First-principles data

Task: estimate the r2SCAN+rVV10 result for ErVO4 (I41/a).
Answer: G 69 GPa and E-modulus 183 GPa

Task: estimate the r2SCAN+rVV10 result for Zr3CBi (Cmcm).
Answer: G 68 GPa and E-modulus 174 GPa

Task: estimate the r2SCAN result for the cobalt tin silicide Co₃Sn₅Si (No. 12).
Answer: G 46 GPa and E-modulus 117 GPa

Q: What does r2SCAN+U+rVV10 give for In2V2O7 (C2/m)?
A: The G is 48 GPa and the E-modulus is 130 GPa.

Q: What does r2SCAN give for the Mn-Cu compound MnCu₃ (No. 221)?
A: The G is 53 GPa and the E-modulus is 142 GPa.

Q: What does r2SCAN give for the zirconium titanium carbide ZrTiC (No. 216)?
A: The G is 75 GPa and the E-modulus is 189 GPa.

Task: estimate the r2SCAN+U result for the potassium iron oxide K₄Fe₂O₅ (No. 14).
Answer: G 27 GPa and E-modulus 69 GPa

Q: What does r2SCAN give for spinel CdLu₂S₄?
A: The G is 26 GPa and the E-modulus is 70 GPa.

Q: What does LDA give for B2 BePd?
A: The G is 39 GPa and the E-modulus is 110 GPa.

Q: What does PBEsol give for Ga₁₆CdPb₇Te₁₆Se₁₆ (No. 5)?
A: The G is 16 GPa and the E-modulus is 40 GPa.

Task: estimate the r2SCAN+rVV10 result for cotunnite (PbCl₂) (No. 62).
Answer: G 13 GPa and E-modulus 34 GPa
In experiments on PbCl2 (Pnma), the shear modulus is 10.24 GPa (orthorhombic, 298 K, Hill average of single-crystal constants, Brillouin scattering elastic constants).

Task: estimate the r2SCAN+rVV10 result for the magnesium zinc telluride MgZn₄Te₅ (No. 119).
Answer: G 22 GPa and E-modulus 56 GPa

Q: What does r2SCAN+rVV10 give for AlSiCN (No. 26)?
A: The G is 150 GPa and the E-modulus is 366 GPa.

Task: estimate the r2SCAN+rVV10 result for the sodium gold selenide Na₃AuSe₂ (No. 167).
Answer: G 13 GPa and E-modulus 34 GPa

Task: estimate the r2SCAN result for BaMg2Sb2 (P-3m1).
Answer: G 27 GPa and E-modulus 67 GPa

Q: What does r2SCAN give for the La-Ni-Rh-Bi compound La₁₂Ni₂₃Rh₃₆Bi (No. 187)?
A: The G is 69 GPa and the E-modulus is 184 GPa.

Q: What does r2SCAN give for the barium zinc oxide Ba₂ZnO₃ (No. 15)?
A: The G is 37 GPa and the E-modulus is 96 GPa.

Task: estimate the r2SCAN result for AgHg2InSe4 (I-42m).
Answer: G 14 GPa and E-modulus 37 GPa

Task: estimate the r2SCAN+U result for VBO₄ (No. 82).
Answer: G 25 GPa and E-modulus 53 GPa

Q: What does r2SCAN+rVV10 give for the mercury tungsten oxide HgWO₄ (No. 15)?
A: The G is 38 GPa and the E-modulus is 101 GPa.

Q: What does PBEsol give for Nb₅Si₃B (No. 193)?
A: The G is 138 GPa and the E-modulus is 342 GPa.

Task: estimate the r2SCAN+rVV10 result for Zn₂P₂S₆ (No. 148).
Answer: G 20 GPa and E-modulus 51 GPa

Task: estimate the r2SCAN+U result for MgCs₂SiO₄ (No. 36).
Answer: G 14 GPa and E-modulus 37 GPa

Task: estimate the r2SCAN+rVV10 result for the yttrium tungsten nitride YWN₂ (No. 2).
Answer: G 156 GPa and E-modulus 391 GPa

Task: estimate the r2SCAN result for the niobium manganese germanide Nb₉Mn₂Ge₈ (No. 62).
Answer: G 88 GPa and E-modulus 223 GPa

Q: What does r2SCAN+rVV10 give for wurtzite-derived Mg₂SbN₃?
A: The G is 64 GPa and the E-modulus is 164 GPa.

Q: What does r2SCAN give for the Hf-Fe-Al compound HfFeAl₅ (No. 123)?
A: The G is 82 GPa and the E-modulus is 197 GPa.

Q: What does PBEsol give for La3AgSn3 (C2/m)?
A: The G is 34 GPa and the E-modulus is 86 GPa.

Q: What does r2SCAN give for the copper chromium sulfide CuCr₂S₄ (No. 227)?
A: The G is 42 GPa and the E-modulus is 111 GPa.

Task: estimate the r2SCAN+rVV10 result for the Ti-Pd compound Ti₅Pd (No. 65).
Answer: G 46 GPa and E-modulus 124 GPa

Q: What does r2SCAN+rVV10 give for the cesium niobium nitride CsNbN₂ (No. 227)?
A: The G is 33 GPa and the E-modulus is 91 GPa.

Task: estimate the r2SCAN result for the Fe-Ir compound FeIr₃ (No. 221).
Answer: G 162 GPa and E-modulus 414 GPa